DFT results

Compound & Symmetry & Theory & Result \\
\hline
La$_{3}$Mg$_{2}$Sn$_{4}$ & C2/m, #12 & r2SCAN meta-GGA & absorption cross section per unit volume of a small sphere in water from 400 to 700 nm 12 μm²/μm³; absorption cross section per unit volume of a small sphere in water from 700 to 1350 nm 4.9 μm²/μm³ \\
LiMnP$_{3}$O$_{9}$ & P2$_{1}$2$_{1}$2$_{1}$, #19 & r2SCAN+U & mean Bader effective charge Q$_{B}$ of Li 0.92 e; mean Bader effective charge Q$_{B}$ of Mn 1.63 e; mean Bader effective charge Q$_{B}$ of P 3.88 e; mean Bader effective charge Q$_{B}$ of O -1.58 e \\
Mo$_2$EuTlO$_8$ & P4/nnc, No. 126 & r2SCAN meta-GGA & oxygen electric field gradient (V$_{zz}$) -2.46 ×10²¹ V/m²; EFG asymmetry (O) 0.82; modulus of the oxygen nuclear quadrupole coupling e²Qq/h 1.52 MHz; highest zero-field quadrupole resonance frequency of the O nuclei 0.415 MHz \\
Ti2O(PO4)2 & P-1 & r2SCAN meta-GGA & shortest P–O bond length 1.51 Å; shortest Ti–O bond length 1.71 Å \\
VGeAs & P4/nmm, #129 & r2SCAN meta-GGA & R(450 nm) 52 %; R(550 nm) 53 %; R(633 nm) 52 %; R(650 nm) 53 % \\
Hf$_{8}$Ti$_{2}$FeSb$_{5}$ & I422, #97 & r2SCAN meta-GGA & Sb 5s orbital occupancy per atom 1.4; band center ε_5s − E$_{F}$ of occupied Sb states -10.62 eV; Sb 5p orbital occupancy per atom 3.6; band center ε_5p − E$_{F}$ of occupied Sb states -4.04 eV \\
K$_{2}$NaIrCl$_{6}$ & I4/m, #87 & r2SCAN+rVV10 & spin-orbit-corrected cohesive energy E$_{coh}$ 3.42 eV atom⁻¹ \\
Sc$_{6}$P$_{3}$SeS$_{2}$ & C2/m, #12 & r2SCAN meta-GGA & C11 215 GPa; C12 37.6 GPa; C13 41.8 GPa; C22 189 GPa; C23 72.9 GPa; C33 181 GPa \\